First-principles data

- interfacial diffusion of Y at the Rh(111)/α-quartz SiO$_2$(0001) coincidence interface with O termination, matched at 13:4 surface cells, rotated by 13.9°, SiO2 strained by -1.5% and -1.5%: RPBE (remark: the same calculation in r2SCAN missed its lab check; an idealized interface) activation energy including any defect formation (along [-101]) 3.38 eV, activation energy including any defect formation (along [1-21]) 3.38 eV
- RhH(PF$_3$)$_4$* → Rh(PF$_3$)$_4$* + H* on Rh(111) precovered with 7.6 O/nm², 1.57 nm² cell: harmonic transition-state theory on optB88-vdW//rev-vdW-DF2 (remark: the same calculation in rev-vdW-DF2 missed its lab check on clean surfaces' barriers; an adsorbed state may be short-lived; it may split as it lands; the layer has a lower arrangement that the search missed; the search may have missed a lower arrangement of the layer; may be too fast, as any rise to the separated fragments isn't counted) log10 of the forward rate constant in s⁻¹ (200 °C) 2.9, log10 of the forward rate constant in s⁻¹ (300 °C) 4.5, log10 of the forward rate constant in s⁻¹ (400 °C) 5.6
- α-alumina (#167), chromium atom occupying an aluminum lattice site (CrAl), charge +2, spin 1/2, about C1 symmetry, nucleus: O with 3 Al at 1.88 to 2.02 Å and 1 Cr at 1.96 Å, 1.96 Å from the atom with the most spin: DD-PBE0 on HSE06 geometries isotropic ¹⁷O hyperfine coupling a -0.45 MHz, axial ¹⁷O hyperfine coupling b (A∥ = a + 2b) -4.41 MHz, quadrupole coupling eQVzz/h of ¹⁷O 3.56 MHz, net spin on the atom (in its Voronoi cell) 0.000 electrons
- the aqueous cleavage of the Si-N bond of Si(NHSiH3)2(OH)-NHSiH3 (a cluster model of silicon nitride) by HO2⁻ (keeping its O-O bond), 3 further explicit waters, etchant at 1 mol/L, associative path: ωB97M-V/SMD//B3LYP-D4 (remark: this method missed its lab check) electronic energy of the third transition state relative to the separated reactants (Si-N breaks) -32.9 kJ/mol, electronic energy of the product complex relative to the separated reactants -78.1 kJ/mol